Computed values

Compound & Space group & Case & Functional & Remark & Result \\
\hline
TlAlTe₂ & I4/mcm & - & r2SCAN & - & calculated electronic band gap 1.0 eV \\
SrRh₃Pb₂ & P6mm & - & r2SCAN & - & formation energy from the elements -0.3 eV/atom \\
HfVF₈ & C2/c & - & r2SCAN+rVV10 & - & shear elastic modulus 24 GPa; Young modulus 60 GPa \\
MnBe₂ & Fd-3m & - & r2SCAN & - & cell volume per atom 9 A^3/atom \\
Pa2Ti & R-3m & - & optB86b-vdW & - & ρ 12.84 g cm⁻³; total DOS at the Fermi energy 2.06 per eV per atom \\
TlLaSe₂ & R-3m & element: Tl & r2SCAN, harmonic & - & lowest Γ-point optical phonon frequency (r2SCAN, negative if imaginary) 40 1/cm; largest vibrational wavenumber at the Brillouin-zone centre (r2SCAN, LO shift omitted) 153 1/cm; lowest phonon frequency at cell-doubling wave vectors from r2SCAN (negative values denote imaginary modes) 30 1/cm; largest-magnitude imaginary frequency in the r2SCAN phonon spectrum (shown as negative, 0 if none) 0 1/cm; highest r2SCAN phonon frequency 188 1/cm; r2SCAN phonon frequency averaged over all modes 93 1/cm \\
KRhTe₂ & R-3m & - & r2SCAN & - & ρ 5.85 g cm⁻³; cohesive energy (E_coh) 3.44 eV/atom \\
Ca₃FeIrO₆ & R-3c & - & r2SCAN & - & formation energy from the elements -2.3 eV/atom \\
NaBi(BO₃)₂ & R-3 & - & the RPA on the volume (on PBEsol's orbitals) & - & V_RPA 11.35 A^3/atom \\
NiCoF₆ & R-3 & - & r2SCAN+U & - & cell volume per atom 11 A^3/atom \\
BaDy₂NiO₅ & Immm & - & r2SCAN+U & 4f moments left out & magnetic moment 0.0 μ_B/atom \\
CsSn2BS6 & P1 & - & r2SCAN & - & cell volume per atom 26 A^3/atom \\
Ca₄Fe₂Al₂O₁₁ & I4/m & - & r2SCAN & - & highest magnetic moment on any atom 2.89 μB; μ_0M_s 0.00 T; energy change from FM to the most stable non-FM ordering -43 meV per magnetic atom \\
TiPd₂Al₃ & P4/mmm & - & r2SCAN & - & ρ 6.37 g cm⁻³; formation energy ΔE_cp relative to the most competing phases 32 meV/atom; cohesive energy (E_coh) 4.69 eV/atom; total DOS at the Fermi energy 0.38 per eV per atom \\
CsCo2S4 & I4/m & - & r2SCAN & - & magnetic moment 0.0 μ_B/atom \\
PdPt₂Cl₆ & C2/m & - & HSE06 with spin-orbit coupling & - & calculated electronic band gap 1.7 eV \\